r2SCAN+rVV10 on rev-vdW-DF2 geometries predicts that an ordered monolayer of the phosphonic acid C12H24F3O3P (R-PO(OH)2 → RPO3H* + H*, R = 12,12,12-trifluorododecyl, H* on a surface anion) on clean rutile SnO2 (110) surface (remark: not checked against measurements; sensitive to the slab's thickness; a small difference, which magnifies errors; at one density or more, a proton has passed between the heads, so the equation gives their average form; at one density or more, protons moved, so the layer isn't quite the equation's product) has a differential reaction energy per molecule from 2.33 to 3.11 molecules/nm² (negative = favorable) of -3.1 eV.

BEEF-vdW on rev-vdW-DF2 geometries predicts that an ordered monolayer of the phosphonic acid C4H11O3P (R-PO(OH)2 → RPO3* + H2, R = butyl) on clean Ag(111) single-crystal surface (remark: not checked against measurements; a small difference, which magnifies errors) has a differential reaction energy per molecule from 3.47 to 3.97 molecules/nm² (negative = favorable) of 3.5 eV and a differential reaction energy per molecule from 3.97 to 4.63 molecules/nm² (negative = favorable) of 1.7 eV.